Formula, Case, Method, C-Ru-Cp angle [degrees], Cl-Ru-Cp angle [degrees]
gaseous RuCpCl(CO)2⁺, "doublet, cation of: dicarbonylchloro(cyclopentadienyl)ruthenium", ωB97X-D3(BJ), 125, 125